{"compound": "near-interface interstitial H atom in the HfO2-on-GaN(0001) stack", "system": "1.2 Å into the GaN from interface 1, the Ga face, (0001), of GaN against HfO2, bonded to 1 N at charge +1, bonded to 1 Ga + 1 Hf at charge -1", "method": "r2SCAN meta-GGA", "remark": "one site in one model; a metastable level in HSE06; includes a wider rearrangement of the stack; the H stays a proton, with its electrons on the stack's own atoms; the same calculation in HSE06 missed its lab check", "transition level above valence band of GaN (+1/0) [eV]": 2.28}
{"compound": "O2 adsorbed on Ir(211) precovered with 1.6 hfac per nm²", "system": "1.82 nm² cell, hfac: hexafluoroacetylacetonate", "method": "rev-vdW-DF2", "net Bader charge on the adsorbate [e]": -0.70, "work function change on adsorption [eV]": 0.01, "highest harmonic wavenumber of the adsorbate [cm-1]": 588}
{"compound": "wurtzite-phase ZnO (10-10) surface without adsorbates", "system": "etch step (*F)(*O)3ZnF → the surface without it + ZnF2(g) (ZnF2 leaving; once the site has reacted with 2 HF), 1.34 nm² surface cell", "method": "RPBE//r2SCAN+rVV10", "remark": "not checked against measurements", "reaction energy (to the separated products) [eV]": 1.95, "desorption energy of the gaseous product [eV]": 0.67}
{"compound": "wurtzite AlN", "space_group": "P6_3mc", "system": "Si-O pair (Si_Al–O_N), charge -1, spin 1/2, about Cs symmetry, nucleus: Al with 4 N at 1.86 to 1.89 Å, 3.04 Å from the atom with the most spin, mean of 2 alike", "method": "HSE06 hybrid DFT", "remark": "the isotropic part lacks core polarization", "isotropic ²⁷Al hyperfine coupling a [MHz]": 24.3, "axial ²⁷Al hyperfine coupling b (A∥ = a + 2b) [MHz]": 0.99}